Simulation summary

| Formula | Symmetry | Case | Functional | Remark | Energy of substitution [eV] |
|---|---|---|---|---|---|
| SnPtS4 | P-3m1 | arsenic substitutional on sulfur (next to 3 Pt), 1 in 16 | PBE+D3(BJ) | doubtful | 0.81 |
| WP2 | Cmc21 | Ge substituting for P (4-fold site), 1 in 24 | GGA-PBEsol | - | 1.00 |
| SnTe2 | Pa-3 | As substituting for Te, 1 in 16 | LDA | doubtful: it includes the strain energy of another functional's geometry | -0.02 |
| AuSn2 | Pbca | indium substitutional on tin (site 1 of 2), 1 in 16 | MACE-MPA-0 (machine-learned potential) | - | -0.03 |
| ThGa2 | I41/amd | Ge substituting for Ga, under +1.6% of biaxial strain in the (001) plane, 1 in 20 | PET-OMat-S (machine-learned potential) | - | 0.15 |
| rutile GeO2 | P42/mnm | Bi substituting for Ge, 1 in 8 | GGA-PBEsol | - | 4.15 |
| Mo3TlTe3 | P6_3/m | zinc substitutional on thallium, 1 in 4 | TPSS | doubtful: it includes the strain energy of another functional's geometry | 1.08 |
| zincblende tantalum monocarbide | - | boron substitutional on carbon, 1 in 16 | GGA-PBE | - | 1.13 |
| SnSi2 | Cm | gallium substitutional on tin (site 3 of 4), 1 in 12 | GGA-PBEsol | - | -0.16 |
| BiSb5Te6 | P3m1 | Si substituting for Sb (site 3 of 5), 1 in 15 | LDA | doubtful: it includes the strain energy of another functional's geometry | 0.69 |
| rocksalt tin arsenide | - | silicon substitutional on arsenic, 1 in 16 | PET-MAD-S 1.6 (machine-learned potential) | - | 0.97 |
| Hg5In2Te8 | I-4m2 | thallium substitutional on mercury (site 1 of 2), 1 in 10 | GGA-PBE | doubtful: it includes the strain energy of another functional's geometry | 0.46 |